{"formula": "metal-ferroelectric-metal stack of (001)-oriented P4mm BaTiO3 and Pt(001) electrodes at zero bias", "case": "13 cation planes thick, ending in TiO2, fcc Pt strained to fit the film, abrupt single-domain model, planes counted from the interface that the polarization points away from", "xc": "r²SCAN+rVV10", "remark": "not checked against measurements", "DOS(EF) of cation plane 1 [per eV per cation]": 0.13, "DOS(EF) of cation plane 2 [per eV per cation]": 0.0085, "DOS(EF) of cation plane 3 [per eV per cation]": 0.018, "DOS(EF) of cation plane 4 [per eV per cation]": 0.00033, "DOS(EF) of cation plane 5 [per eV per cation]": 0.0090, "DOS(EF) of cation plane 6 [per eV per cation]": 0.00025}
{"formula": "a shorted capacitor of tetragonal (P4mm) PbTiO3 (001) between SrO-ended SrRuO3(001) electrodes", "case": "17 cation planes thick, ending in TiO2, cubic perovskite SrRuO3 strained to fit the film, abrupt single-domain model, with Sn in place of all the outermost cations at its top interface, polarized toward the top interface, planes counted from the interface that the polarization points away from", "xc": "r²SCAN+rVV10", "remark": "not checked against measurements", "DOS(EF) of cation plane 1 [per eV per cation]": 0.010, "DOS(EF) of cation plane 2 [per eV per cation]": 0.0017, "DOS(EF) of cation plane 3 [per eV per cation]": 0.00017, "DOS(EF) of cation plane 4 [per eV per cation]": 4.8e-05, "DOS(EF) of cation plane 5 [per eV per cation]": 1.2e-05, "DOS(EF) of cation plane 6 [per eV per cation]": 1.2e-06}